First-principles data

| compound | space group | theory | remark | mixing energy relative to In2GaAlS6 and Sc2GaAlS6 in the R3 structure [meV atom⁻¹] |
|---|---|---|---|---|
| ScInGaAlS6 | R3, no. 146 | GGA-PBEsol | doubtful: it includes the strain energy of another functional's geometry | -1.660 |